DFT results

According to r2SCAN meta-GGA, Ca2Ga3Ge (calcium gallium germanide) in Pmm2 has a volume of 22.6 Å³/atom. At the GGA-PBEsol level, ordered Mg0.5Zn0.5O in P3m1 (temperature: 300) shows a lattice thermal conductivity along c at 300 K by the Boltzmann equation in PBEsol of 32.31 W/(m K). According to r²SCAN+U, Sr2Pb2CuFeO6 in Pnc2 has a density of 7.17 g/cm³ and an energy above competing phases of 5 meV/atom. According to r²SCAN+rVV10, NaPd2In3 in P6/mmm has a volume of 22.3 Å³/atom. According to HSE06 hybrid DFT, Al2SiTe in I-42d has a calculated least direct gap of 1.59 eV. At the r2SCAN meta-GGA level, the (112) surface plane of ScNiGa2 intermetallic in Cmcm (no spin) shows a surface energy of 1.57 J/m2. At the r²SCAN+rVV10 level, hexagonal Pd2Ge in P-62m shows a bulk modulus of 176 GPa. According to r²SCAN+rVV10, the ullmannite-type IrSbSe (211) surface in P2_13 (remark: may be polar) has a surface energy of 1.72 J/m2. According to r2SCAN meta-GGA, N4 O3 Zr8 in R-3m has a net magnetic moment of 0.00 μB/atom. According to r2SCAN meta-GGA, Ti2ReTc intermetallic in Fm-3m has a shear modulus of 77 GPa and a Young's modulus of 208 GPa. At the linear response in r²SCAN level, ZrTi2Ni in Cmcm shows an electron-phonon coupling λ of 0.344. According to r2SCAN meta-GGA, TiVC2 (titanium vanadium carbide) in C2/m has a bulk modulus of 291 GPa. According to r²SCAN, Reuss's bound at 300 K, MgPt5P (magnesium platinum phosphide) in P4/mmm has a Reuss bulk modulus at 300 K by r2SCAN of 207.4 GPa. At the r²SCAN+U level, F1 Li2 Ni1 O2 in C2/m shows a bulk modulus of 114 GPa. At the r2SCAN meta-GGA level, Ba3Al2P4 (barium aluminum phosphide) in Pnma shows a volume of 27.4 Å³/atom. According to r²SCAN's bands fitted to HSE06's (with spin-orbit coupling), Bi3 O7 Sb1 in P-1 has a band gap of the bands used, in HSE06 with spin-orbit coupling of 3.27 eV.